* TiWSi (P$\bar{6}$2m), (20$\bar{2}$1) surface plane: DFT (r2SCAN) surface energy 2.47 J/m2
* Li$_{3}$CuF$_{6}$ (R$\bar{3}$), (11$\bar{2}$0) surface plane: r²SCAN+U+rVV10 surface energy 0.54 J/m2
* Ca$_{3}$CuNi$_{4}$(SO$_{4}$)$_{8}$ (P$\bar{1}$): r²SCAN+U calculated band gap 0.95 eV
* W$_{31}$In (Fm$\bar{3}$m): DFT (r2SCAN) net moment 0.00 μB/atom